Calculated properties

formula	space group	system	functional	result
PrIrGe	Pnma	-	r2SCAN	total magnetic moment per atom 0.70 μB per atom
gamma′-Pt3Al	-	-	MACE-MPA-0 (machine-learned potential)	bulk modulus B0 234 GPa
Sb2AsS2	C2/m	Al(S) defect (3-fold site), Al doping level: 5%	r2SCAN+D3(BJ)	density of states N(E) averaged over approximately EF ± 0.4 eV 0.123 states/eV per atom
V7Pt	I4/mmm	-	HISS	density of states N(E) averaged over approximately EF ± 0.4 eV 0.552 states/eV per atom